Computed values

Compound  Space group  Method  Result
Pb3InS3Br  P3m1  r2SCAN with spin-orbit coupling  α$_R$ (VBM, r2SCAN) 0.64 eV Å; r2SCAN VBM valley splitting 0.000 meV
monoclinic Al$_3$B$_4$N  Cm  r2SCAN, fully quasi-harmonic  r2SCAN full-QHA average linear CTE at 300 K 5.8 ppm/K